{"formula": "Nb9O21(AsO4)", "sg": "C2", "xc": "r2SCAN", "nearest neighbours (As–O) [Å]": 1.68, "nearest neighbours (Nb–O) [Å]": 1.79}
{"formula": "ScPtGaGe", "sg": "Cmc2_1", "xc": "r2SCAN", "interband ε2 (0.5 eV)": 37, "interband ε2 (0.75 eV)": 22, "interband ε2 (1 eV)": 23, "interband ε2 (1.25 eV)": 30, "interband ε2 (1.5 eV)": 29, "interband ε2 (2 eV)": 21}
{"formula": "LiNb2OTe4Cl10", "sg": "P1", "xc": "r²SCAN+rVV10", "states at the Fermi level per eV per atom of its element (Nb 4d)": 0.94, "states at the Fermi level per eV per atom of its element (O 2p)": 0.004, "states at the Fermi level per eV per atom of its element (Te 5s)": 0.003, "states at the Fermi level per eV per atom of its element (Te 5p)": 0.35, "states at the Fermi level per eV per atom of its element (Cl 3p)": 0.061}
{"formula": "Cs4RbNaAs2", "sg": "P-6m2", "xc": "HSE06", "theoretical least direct gap [eV]": 0.77, "theoretical band gap with spin-orbit coupling [eV]": 0.38}
{"formula": "Ag7CuF12", "sg": "R-3", "xc": "HSE06", "theoretical gap of one spin [eV]": 3.29}
{"formula": "NiPdGe", "sg": "P4/nmm", "xc": "r2SCAN", "mean Bader basin volume (Ni) [Å³]": 11.0, "mean Bader basin volume (Pd) [Å³]": 16.5, "mean Bader basin volume (Ge) [Å³]": 13.0}
{"formula": "Cs2VH4F10", "sg": "P2_1/c", "xc": "r²SCAN+U", "electrons per atom (filled shells, Cs 5p)": 6.0, "band centre from the valence band top (filled shells, Cs 5p) [eV]": -5.89, "electrons per atom (filled shells, V 3d)": 2.7, "band centre from the valence band top (filled shells, V 3d) [eV]": -3.97, "electrons per atom (filled shells, H 1s)": 0.3, "band centre from the valence band top (filled shells, H 1s) [eV]": -7.32}
{"formula": "CaY2Au6", "sg": "P6/mmm", "xc": "r2SCAN", "absorption of a small sphere in water (400 to 700 nm) [μm²/μm³]": 31, "absorption of a small sphere in water (700 to 1350 nm) [μm²/μm³]": 7.3}